crystal  symmetry  case  method  remark  energy of substitution [eV]
HgZn₇SeTe₇  Pm, no. 6  Sb substituting for Te (site 3 of 7), site fraction 1/14  DFT (LDA)  doubtful: it includes the strain energy of another functional's geometry  1.11
Na₂AuSn₃  P6₃/mmc, no. 194  Cd substituting for Na (6-fold site), site fraction 1/8  DFT (LDA)  doubtful: it includes the strain energy of another functional's geometry  1.08
Y4PtIn3  P4/mmm  Ag substituting for Pt, 1 in 4  DFT-HSE06  doubtful  1.77
Pb₃Sn₂SeTe₄  Cm, no. 8  P substituting for Te (site 2 of 4), site fraction 1/12  DFT-HSE06  doubtful: it includes the strain energy of another functional's geometry  1.47
stannite copper cadmium tin selenide  I4̄2m, no. 121  Bi substituting for Sn, site fraction 1/4  DFT-PBEsol  -  0.96
sodium monouranate  Pbam, no. 55  Mg substituting for Na, site fraction 1/8  MACE-MPA-0 (machine-learned potential)  -  -1.14
Hf2Ge  I4/mcm  Cr substituting for Ge, 1 in 8  DFT-HSE06  doubtful: it includes the strain energy of another functional's geometry  3.38
Sn2Ge9Si  P3m1  Sb substituting for Sn (site 1 of 2), 1 in 8  SG4  doubtful  0.40
Ag₂Cr₂SiS₆  C2/m, no. 12  P substituting for S (3-fold site), site fraction 1/18  WC  not the ground state; doubtful: it includes the strain energy of another functional's geometry  1.16
A15 V₃Ir  -  W substituting for Ir, site fraction 1/8  DFT-r2SCAN  -  2.06
Co₃Si  P6₃/mmc, no. 194  Sn substituting for Co, site fraction 1/18  PET-OMat-S (machine-learned potential)  -  1.71
Ni₃Fe  P6₃/mmc, no. 194  Mn substituting for Fe, site fraction 1/6  DFT-r2SCAN  -  -0.37
SrAgCuSi₂  I4̄m2, no. 119  Pb substituting for Si, site fraction 1/10  DFT-r2SCAN  -  0.45
zinc-blende BeS  F-43m  Te substituting for Be, 1 in 27  DFT-HSE06  -  6.94
Nb₄VC₂N₃  P3m1, no. 156  Fe substituting for vanadium, site fraction 1/4  DFT-PBEsol  -  1.67
Bi₃AsS₃  P2₁/m, no. 11  Ge substituting for As, site fraction 1/4  TPSS  doubtful: it includes the strain energy of another functional's geometry  1.15